Computed values

Cd2Zn2Se3Te (space group C2), As substituting for Te, 1 in 4 / HSE / substitution energy: 2.04 eV
CoAg2Cu3 (space group P-3m1) / EAM (force field) / bulk modulus: 121 GPa
BaAg2SiSe2Te2 (space group Fmm2), (110) surface, 7.3 Å film / GGA-PBEsol / surface energy: 0.22 J/m²
Y3Zn2Ga(11-20) surface (space group P-3m1, No. 164), film thickness 10.0 Å / GGA-PBEsol / density of states within about 0.2 eV of the Fermi level: 1.024 states/eV per atom
Ca2AsI(11-20) surface (space group R-3m, No. 166), film thickness 4.3 Å / HISS+SOC / theoretical band gap: 2.20 eV
Ti3TaAl2C2(11-20) surface (space group P3m1, No. 156), film thickness 4.6 Å / r²SCAN / density of states within about 0.2 eV of the Fermi level: 0.685 states/eV per atom
Sc3Ru2Ir (space group P-3m1, No. 164) / vdW-DF (remark: doubtful: it includes the strain energy of another functional's geometry) / energy of formation: -0.82 eV per atom
YNbN2 (space group P63/mmc, No. 194) / HSE (remark: doubtful: the average over energy may be far from the value at the Fermi level itself, and can even change the other way) / density of states within about 0.4 eV of the Fermi level: 0.009 states/eV per atom
Mg2Zn5FeSe4Te4 (space group Cm, No. 8), near configuration / GGA-PBEsol / net spin moment of the cell: 8 μB / largest spin moment on one atom: 3.269 μB
Ti5V2C3 (space group R-3m, No. 166), B_C center (site 1 of 2), substituted fraction x = 1/12 / HISS (remark: doubtful: the cells may differ in a second way, such as a distortion that only some of them made, so their differences needn't come from the stated change) / density of states within about 0.4 eV of the Fermi level: 0.462 states/eV per atom
MgCrFe2B4 (space group Pmmm, No. 47) / DFT-LDA / density of states within about 0.4 eV of the Fermi level: 0.570 states/eV per atom / spin polarisation near the Fermi level: -2.85 % / largest spin moment on one atom: 1.006 μB
Cs4RuO4 (space group C2/m, No. 12) / MACE-MPA-0 (machine-learned potential) / energy of formation: -1.29 eV per atom